{"formula": "zinc-blende BN", "case": "antisite N on the B sublattice (N_B), charge +1, spin 1/2, about C3v symmetry, nucleus: N with 3 N at 1.46 Å, part of the defect, 2.03 Å from the atom with the most spin", "xc": "DD-PBE0 on HSE06 geometries", "isotropic ¹⁴N hyperfine coupling a [MHz]": 128, "axial ¹⁴N hyperfine coupling b (A∥ = a + 2b) [MHz]": 19.0, "quadrupole coupling eQVzz/h of ¹⁴N [MHz]": -7.27, "net spin on the atom (in its Voronoi cell) [electrons]": 0.305}